Computed values

formula	case	functional	Zr off-centering distance d_off [Å]
magnesium monoxide (MgO)	Zr incorporated on the Mg sublattice, charge +1, 1 unpaired electron	DFT-r2SCAN	0.00